First-principles data

Task: estimate the r2SCAN+rVV10 result for GaCuGeS4 in I-4, No. 82.
Answer: ρ 4.01 g cm⁻³, energy relative to competing phases -6 meV/atom and cohesive energy of the solid 3.95 eV per atom
Measurements on GaCuGeS4 (tetragonal) find a density of 3.83 g/cm³ (directly measured density).

Task: estimate the PBEsol+DMFT at 600 K, paramagnetic result for TiAlN2 in P4/mmm, No. 123.
Answer: m*/m_band (DMFT) 1.26, Sommerfeld constant per formula unit calculated within DMFT 3.1 mJ/(mol K²), DMFT local moment μ_loc (instantaneous) 1.43 μ_B, long-time local moment from DMFT 0.12 μ_B and gap in the paramagnetic DMFT spectral function 0.0 eV

Task: estimate the r2SCAN meta-GGA result for a (001)-oriented orthorhombic perovskite yttrium orthoscandate surface.
Answer: surface energy 1.5 J m⁻²

Q: What does r2SCAN+rVV10 give for BiBaCs in F-43m, No. 216?
A: The formation energy is -0.7 eV per atom.

Task: estimate the HSE06 hybrid DFT result for Si2ON2 in Cmc21.
Answer: calculated lowest direct bandgap 6.61 eV

Task: estimate the r2SCAN meta-GGA result for PbCaSr in Pnma, No. 62.
Answer: formation energy -0.8 eV per atom

Q: What does r2SCAN+rVV10 give for a (0001)-oriented Nb3MnS6 surface in P6322, No. 182?
A: The surface energy is 0.8 J m⁻².

Task: estimate the HSE06 hybrid DFT result for Ga4SnSb2Te in I-42m.
Answer: calculated electronic band gap 0.8 eV